First-principles data

Within r²SCAN+rVV10 with HSE06 band edges + a hydrogenic model with r²SCAN's band mass, Mg on Bi's site in rhombohedral Bi2Te3 [R-3m] (remark: spin-orbit coupling matters here, and is left out; this method missed its lab check) is found to have a (0/1-) thermodynamic transition level above the valence band edge of 0.00 eV and a (0/1-) thermodynamic transition level below the conduction band edge of 0.84 eV. The etch step (*C)3Si• + SF6(g) → (*C)3SiF + SF5(g) (the dangling bond taking F from SF6) on (0001) face of 4H-SiC with one hydrogen atom bonded to every surface silicon atom (computational cell spanning 0.98 nm² in the surface plane) was studied in transition-state theory on HSE06-D3(BJ)//r²SCAN+rVV10 with a ωB97M-V cluster correction (remark: r2SCAN+rVV10 missed its lab check on barriers; on the hexagonally stacked one of this polytype's two terraces; semilocal DFT tends to lower or remove radicals' barriers), where its log10 reaction rate (s⁻¹ per free site, from gas, 1 Torr, 25 °C) equals -2.2, its log10 reaction rate (s⁻¹ per free site, from gas, 1 Torr, 250 °C) equals 0.3, its log10 reaction rate (s⁻¹ per free site, from gas, 1 Torr, 600 °C) equals 1.9, its base-10 logarithm of the first-order rate constant in s⁻¹ for reaction of the adsorbed reactant at 25 °C equals 6.4 and its base-10 logarithm of the first-order rate constant in s⁻¹ for reaction of the adsorbed reactant at 250 °C equals 9.4. Within r²SCAN+rVV10, the reaction O-H* + ZnEt2 → O-ZnEt* + C2H6 (first ligand exchange) on hydroxylated MgO(111), with 13.1 bridging OH per nm² (calculated in a cell of 0.91 square nanometers) is found to have an E_HOMO (slab, vs. vacuum, after reaction, any gas product removed) of -4.78 eV, a position of the reacted slab's lowest empty electronic state relative to E_vac after release of any product gas of -1.54 eV and a Δμ_⊥ per cell after the step vs. the surface before it (positive outward, any gas product removed) of -0.51 e Å. Ga(Nb) in niobium carbide [Fm-3m, No. 225] was studied in optB86b-vdW on r²SCAN geometries (remark: not checked against measurements), where its dissolution energy of Ga with elemental bulk Ga and Nb as reference states equals 4.04 eV.